At the r2SCAN meta-GGA level, Al at the Σ3 (112)[1-10] symmetric tilt grain boundary (coherent twin) in bcc Mo (1.37 solute atoms per nm²) (remark: this method missed its lab check; the solute's site lies off the boundary plane) shows a minimum segregation energy over all sites, relative to the most stable bulk Mo site (negative if bound) of -0.03 eV.